PBE0-D3(BJ)/SMD//B3LYP-D4 with no outer waters gives the aqueous conversion of [Ru(NO3)(OH)(H2O)4] (octahedral, singlet, ligand bound by 1 O) to [Ru(NO3)(OH)(H2O)3] (octahedral, singlet, ligand bound by 2 O) (balanced by liquid water; ligand, in any protonation state: nitrate) (remark: not checked against measurements) a standard Gibbs energy change (ΔG°, 25 °C) of 6.9 kJ mol⁻¹.
hybrid DFT (HSE06) predicts that the W_In–N_O center in indium gallium zinc oxide (InGaZnO4) (space group P2/m, no. 10) (with its cations ordered, in its lowest form at each charge) (remark: not checked against measurements) has a change in defect formation energy at -1.5% volumetric strain under hydrostatic deformation, charge state +2, Fermi level at the VBM of 77 meV, a change in defect formation energy at +1.5% volumetric strain under hydrostatic deformation, charge state +2, Fermi level at the VBM of -84 meV, a formation energy at -2% (001) biaxial strain relative to the unstrained crystal, charge state +2, Fermi level at the valence band maximum of -460 meV, a formation energy at +2% (001) biaxial strain relative to the unstrained crystal, charge state +2, Fermi level at the valence band maximum of 475 meV, a change in defect formation energy at -1% strain under uniaxial stress along [100], charge state +2, Fermi level at the VBM of -51 meV and a change in defect formation energy at +1% strain under uniaxial stress along [100], charge state +2, Fermi level at the VBM of 48 meV.